With harmonic transition-state theory on rev-vdW-DF2, we obtain for the reaction Ni(iPr-amd)2* → Ni(iPr-amd)* + iPr-amd* on Ni-terminated δ-Ni2Si(100) (axes b < a < c) (iPr-amd: N,N'-diisopropylacetamidinate) (remark: this method missed its lab check on barriers; DFT didn't follow the whole path) a log10 of the forward rate constant in s⁻¹ at 200 °C of 7.5, a log10 of the forward rate constant in s⁻¹ at 300 °C of 8.6, a log10 of the forward rate constant in s⁻¹ at 400 °C of 9.4, a log10 kb (s⁻¹ per site, unit coverages) at 300 °C of -7.8 and a log10 of the reactive sticking coefficient at 300 °C of 0.0.

With r2SCAN+rVV10, we obtain for a w-AlN(0001) capacitor (Al(111) electrodes, shorted, V = 0) (10 cation planes thick, fcc Al strained to fit the film, abrupt single-domain model, planes counted from the interface that the polarization points away from) (remark: not checked against measurements; an electrode reconstructed) an out-of-plane polar offset Δz(cation–anion) at cation plane 7 of 0.59 Å, an out-of-plane polar offset Δz(cation–anion) at cation plane 8 of 0.59 Å, an out-of-plane polar offset Δz(cation–anion) at cation plane 9 of 0.59 Å and an out-of-plane polar offset Δz(cation–anion) at cation plane 10 of 0.62 Å.

Calculations on a restructured, hydroxylated h-La2O3(0001) surface bearing OH, after uptake of 6.7 HF molecules per nm² (1.20 nm² cell) with r2SCAN+rVV10 (remark: a rebuilt layer, which a real surface needn't reach) yield a pre-modification mean Bader charge, lifted surface La bonded to 3 added F of 2.13 e, a ⟨q_Bader⟩ after modification, lifted surface La bonded to 3 added F of 2.27 e, a ⟨d(La–O)⟩ before modification (unbroken back bonds, lifted surface La bound to 3 added F) of 2.426 Å and an avg. La–O backbond length, post-modification (intact bonds only, raised surface La with 3 added F attached) of 2.508 Å.

With r2SCAN, we obtain for an O atom (bonded to 3 Ga; 3.77 Å from the defect) at interstitial H (charge -1; as a hydroxyl; nearest metals Ga at 2.5 Å, Ga at 2.5 Å, Zn at 2.6 Å, Zn at 2.7 Å and Ga at 3.1 Å) in amorphous Ga-Zn-O with Ga:Zn = 2:1 (remark: such values missed their lab check; a learned potential made the glass; metals trap two of the electrons, and in HSE06 such forms are almost never as stable as charge +1; includes a lasting rearrangement of the glass) an electric quadrupole coupling constant C_Q of the O-17 nucleus of 6.76 MHz and an electric field gradient asymmetry parameter of 0.20.

With one-shot HSE06 on r2SCAN+rVV10 orbitals and geometries, we obtain for a free-standing (011) film of 3 cation layers cut from polar orthorhombic (Pca21) HfO2 (polar axis c, bare, faces named by its polarization as cut) (remark: not checked against measurements; the film left that phase as it relaxed, and what it became depends on the search; the k-mesh can miss a band edge) an IP of the P+ surface of 6.95 eV, an ionization potential (IP) of the negative polar face of 8.43 eV, an EA (positive polar face) of 1.51 eV, an electron affinity (negative polarization face) of 2.99 eV and a theoretical band gap (counting any surface states) of 5.44 eV.

With PBE0-D3(BJ), we obtain for the gas-phase reaction Rh(MeCp)(C2H4)2 + NH3 → Rh(NH2)(C2H4)2 + MeCpH a size of the imaginary frequency along the reaction coordinate at the transition state of 376 cm-1, a breaking N-H bond length in the transition state of 1.647 Å, a breaking Rh-C bond length in the transition state of 3.353 Å, a forming C-H bond length in the transition state of 1.186 Å and a forming Rh-N bond length in the transition state of 2.022 Å.

With optB88-vdW//rev-vdW-DF2, we obtain for dissociation of adsorbed MoO2I2 into MoO2I* and I* on Si-terminated t-MoSi2(112) (tetragonal) (remark: the same calculation in rev-vdW-DF2 missed its lab check; the surface itself rearranges; the barrier may be too low, as DFT didn't follow the whole path) an energy barrier for the surface reaction from the adsorbed initial state of 0.10 eV.

With LAK ΔSCF on r2SCAN geometries, we obtain for a Hf atom (bonded to 5 O at 2.02 to 2.40 Å; 2.6 Å into the monoclinic HfO2(001) from the electrode's outer plane) in a stack of monoclinic HfO2(001) sandwiched between TiN(111) electrodes (remark: atoms' shifts narrowly missed their lab check; one small model of the interface; a final state screened by an electron from the metal, up to 1 eV under the poorly screened one; the oxide's binding energies are probably too high) a ΔBE (Hf 4f, Fermi-referenced solid minus vacuum-referenced HfF4 gas) of -9.11 eV.